Computed values

An O atom (bonded to 1 In and 2 Ga; 3.45 Å from the defect) at an O vacancy holding one H (charge +1; as H on metal; the missing O was bonded to 2 Ga and 1 Zn; nearest metals Ga at 1.8 Å, Zn at 2.0 Å, Ga at 2.7 Å, Zn at 3.1 Å and Zn at 3.6 Å) in InGaZnO4 in a low-density amorphous state at 5.24 g/cm³ was studied in LAK on r2SCAN geometries (remark: such values missed their lab check; a learned potential made the glass), where its electric quadrupole coupling constant C_Q of the O-17 nucleus equals 5.33 MHz.

Within HSE06 on r2SCAN geometries, an O atom (bonded to 2 In and 2 Ga; 2.74 Å from the defect) at an O vacancy (charge +2; the missing O was bonded to 1 In, 2 Ga and 1 Zn; nearest metals In at 2.2 Å, Ga at 2.2 Å, Ga at 2.4 Å, Zn at 3.1 Å and Ga at 3.2 Å) in non-crystalline In–Ga–Zn oxide with [In]:[Ga]:[Zn] = 4:2:3 (remark: such values missed their lab check; a learned potential made the glass; the structure isn't a minimum in HSE06) is found to have an electric quadrupole coupling constant C_Q of the O-17 nucleus of -2.16 MHz.